Calculated properties

r²SCAN gives ZrSn2N4 (space group R3m) an effective mass of electrons of 0.18 m0.